Simulation summary

PBEsol predicts that TaNbO5 (space group #6) (-1.2% (001) biaxial strain) (remark: without LO-TO splitting) has a highest optical phonon frequency at Γ of 835 cm⁻¹.

PBE gives Na3VO4 (space group #121) (remark: without LO-TO splitting) a highest optical phonon frequency at Γ of 803 cm⁻¹.

PBE predicts that RbVCl3 (space group P63/mmc) (+2.25% biaxial strain in the (0001) plane, other dimensions held) (remark: doubtful: the run may have ended in a false, metastable or unconverged electronic or spin state; without LO-TO splitting) has a highest optical phonon frequency at Γ of 259 cm⁻¹.

EAM (force field) predicts that FeCoPt2 (space group #47) (remark: without LO-TO splitting) has a highest optical phonon frequency at Γ of 240 cm⁻¹.

PBEsol predicts that YLuO3 (space group #156) (+0.8% [0001] uniaxial strain) (remark: without LO-TO splitting) has a highest optical phonon frequency at Γ of 525 cm⁻¹.

GFN1-xTB (tight binding) predicts that Ga2AlPAs2 (space group #119) (remark: without LO-TO splitting) has a highest optical phonon frequency at Γ of 352 cm⁻¹.

PBE predicts that GaAlN2 (space group #123) (-2% [001] uniaxial strain) (remark: without LO-TO splitting) has a highest optical phonon frequency at Γ of 665 cm⁻¹.

r2SCAN predicts that WO3 (space group #113) (+1% [110] uniaxial strain) (remark: without LO-TO splitting) has a highest optical phonon frequency at Γ of 1053 cm⁻¹.

PET-MAD-S 1.6 (machine-learned potential) predicts that Ta4GeC3 (space group P-43m) (remark: without LO-TO splitting) has a highest optical phonon frequency at Γ of 699 cm⁻¹.

PBEsol predicts that IrCu (space group #187) (+2.25% (0001) biaxial strain) (remark: without LO-TO splitting) has a highest optical phonon frequency at Γ of 250 cm⁻¹.

PBEsol gives InGa2P3 (space group #44) (under an applied pressure of 4 GPa) (remark: without LO-TO splitting) a highest optical phonon frequency at Γ of 398 cm⁻¹.

PET-MAD-S 1.6 (machine-learned potential) predicts that Ta4MoC5 (space group #166) (remark: without LO-TO splitting) has a highest optical phonon frequency at Γ of 619 cm⁻¹.

MACE-MPA-0 (machine-learned potential) gives CaCuOS (space group #47) (remark: without LO-TO splitting) a highest optical phonon frequency at Γ of 424 cm⁻¹.

MACE-MPA-0+D3(BJ) (machine-learned potential) predicts that Bi4O3S3 (space group #5) (remark: without LO-TO splitting) has a highest optical phonon frequency at Γ of 391 cm⁻¹.

revPBE+D3(BJ) gives zincblende GaBi (space group #216) (remark: without LO-TO splitting) a highest optical phonon frequency at Γ of 187 cm⁻¹.

PET-OMat-S (machine-learned potential) predicts that In4Te2SeS (space group #8) (remark: without LO-TO splitting) has a highest optical phonon frequency at Γ of 275 cm⁻¹.